DFT-PBEsol predicts that Mn2FePtNi4 [Cmmm] (remark: doubtful: it relaxed to a cell whose proportions differ from the given one's by over 8%) has a volume of 11.5 Å³ per atom.